First-principles data

Q: What does r2SCAN give for an O atom (bonded to 1 In, 1 Ga and 1 Zn; 2.43 Å from the defect) at interstitial H (charge -1; as H on metal; nearest metals In at 1.8 Å, In at 2.0 Å, Ga at 3.2 Å, Zn at 3.3 Å and Ga at 3.5 Å) in amorphous In-Ga-Zn-O (In:Ga:Zn = 3:1:1) (remark: not checked against measurements; a learned potential made the glass; usually not the lowest form at this charge; without the cell's charged background, about 0.2 eV higher per unit of positive charge; with the core hole its sign may differ)?
A: The initial-state oxygen 1s core-electron binding energy minus its mean value in the film without defects is -0.27 eV and the O 1s binding energy shift in the initial-state approximation, relative to the same atom without the defect is -0.27 eV.

Task: estimate the r2SCAN result for interstitial H (charge -1) in amorphous In-Ga-Zn-O (In:Ga:Zn = 3:2:1) (remark: not checked against measurements; a learned potential made the glass; without the cell's charged background, about 0.2 eV higher per unit of positive charge; with the core hole its sign may differ; some sites aren't minima in HSE06; some sites include a lasting rearrangement of the glass; most sites probably have a lower form).
Answer: defect-induced change in the average initial-state 1s binding energy of the same oxygen atoms within 4 Å of the defect (mean across 32 sites) -0.10 eV, initial-state O 1s ⟨E$_B$(with defect) − E$_B$(without defect)⟩ over the same O atoms within 4 Å of the defect (minimum of 32 sites) -0.20 eV and initial-state O 1s BE shift (avg. over O within 4 Å of the defect vs. same atoms without it, max. of 32 sites) 0.05 eV